Simulation summary

bromellite (beryllia), K at an interstitial site
functional: DD-RSH-CAM
remark: the guest may have taken a host atom's site; this charge state isn't settled
nearest-neighbour distance dNN of K (neighbour: O), charge -3: 2.14 Å
nearest-neighbour distance dNN of K (neighbour: O), charge -4: 2.16 Å

hafnon (hafnium orthosilicate), K at an interstitial site
functional: DD-RSH-CAM
remark: this charge state isn't settled
nearest-neighbour distance dNN of K (neighbour: O), charge -3: 2.17 Å